Simulation summary

PbSiGe2 [P3m1], +2% biaxial strain in the (0001) plane
functional: PBEsol
cell volume per atom: 26.7 Å³/atom

tetragonal W$_{2}$CrAlN$_{2}$ [P4mm, #99], under biaxial strain of -0.5% in the (001) plane
functional: r²SCAN
calculated E$_{g}$: 0.00 eV

monoclinic MgMnGe$_{2}$N$_{4}$ [Cm, #8]
functional: PBE
remark: not the ground state
cell volume per atom: 13.6 Å³/atom

orthorhombic RuNi$_{3}$Si$_{8}$ [Cmmm, #65]
functional: SevenNet-0 (machine-learned potential)
remark: without LO-TO splitting
maximum zone-center phonon frequency (no LO-TO splitting): 323 1/cm

tetragonal CoTl$_{3}$ [P4$_{2}$/mnm, #136]
functional: PBEsol
cell volume per atom: 22.2 Å³/atom

orthorhombic Pt$_{4}$Ni$_{2}$Ge$_{2}$Si [Amm2, #38], under biaxial strain of -1% in the (001) plane
functional: rSCAN
average DOS within approximately ±0.2 eV of the Fermi level: 0.217 states/eV per atom

IrCuAl3 [P3m1], -3.6% biaxial strain in the (10-10) plane
functional: LAK
calculated E$_{g}$: 0.00 eV

monoclinic CoNi$_{3}$O$_{4}$ [P2/m, #10]
functional: PBE+U
largest local spin magnetic moment μ$_{spin}$: 2.618 μB